HSE06 on r²SCAN geometries gives a Ga atom (bonded to 4 O; 3.69 Å from the defect) at interstitial H (charge -1; as a hydroxyl; nearest metals Ga at 2.3 Å, Ga at 2.6 Å, In at 2.9 Å, Ga at 2.9 Å and Zn at 3.0 Å) in non-crystalline InGaZnO<sub>4</sub> formed by cooling at 270 kelvin per picosecond (remark: such values missed their lab check; a learned potential made the glass; metals trap two of the electrons, and in HSE06 such forms are almost never as stable as charge +1; includes a lasting rearrangement of the glass) a ⁷¹Ga NMR quadrupolar coupling parameter C_Q of 16.8 MHz.
HSE06-D3(BJ)//r²SCAN+rVV10 with a ωB97M-V cluster correction gives the etch step (*O)2SiF(OH) + HF(g) → (*O)2SiF2 + H2O(g) (HF replacing OH) on (0001)-oriented α-quartz (SiO<sub>2</sub>) with 9.7 × 10¹⁴ geminal surface hydroxyls per cm² (lateral cell size: 1.44 nm²) (remark: r2SCAN+rVV10 missed its lab check on barriers) an intrinsic activation barrier (referenced to the adsorbed reactants) of 1.07 eV, a transition-state energy relative to the separated reactants of 0.57 eV and a reverse activation energy relative to the adsorbed products of 0.72 eV.